Simulation summary

Compound	Theory	Remark	Result
MgAl2O4(110) (Fd-3m)/AlGaAs2(112) (P-4m2) [zincblende (110)]	r²SCAN+rVV10	-	work of separation (WoS) 1.39 J/m^2; shortest interfacial contact distance 1.80 Å; potential step due to the interface dipole -1.37 eV
Im-3m V(110) on P-6m2 InSe(0001), fit 2	r²SCAN+rVV10	this method failed a lab check: work of separation	work of separation (WoS) 2.08 J/m^2
Ta(100) (Im-3m)/ZrO2(11-1) (P2_1/c)	r²SCAN+rVV10	this method failed a lab check: work of separation	work of separation (WoS) 2.40 J/m^2
Fm-3m LaMg3(110) on Pnma Cd2GeAs4(001), fit 3	r²SCAN+rVV10	this method failed a lab check: work of separation	work of separation (WoS) 1.38 J/m^2
ZnTe(110) (F-43m)/CuGaS2(110) (I-42d)	r²SCAN+rVV10	-	work of separation (WoS) 0.321 J/m^2; shortest interfacial contact distance 2.39 Å; potential step due to the interface dipole -0.491 eV
Bi(0001) (R-3m)/W(111) (Im-3m)	r²SCAN+rVV10	-	work of separation (WoS) 2.26 J/m^2; shortest interfacial contact distance 2.90 Å; contact potential -0.243 eV
Si(100) (Fd-3m)/LiB3O5(210) (Pna2_1), lattice match 2	r²SCAN+rVV10	-	work of separation (WoS) 0.935 J/m^2; shortest interfacial contact distance 1.76 Å; potential step due to the interface dipole 0.441 eV
ZrGe2(010) (Cmcm)/AgYTe2(100) (P-42_1m)	r²SCAN+rVV10	this method failed a lab check: work of separation	work of separation (WoS) 1.25 J/m^2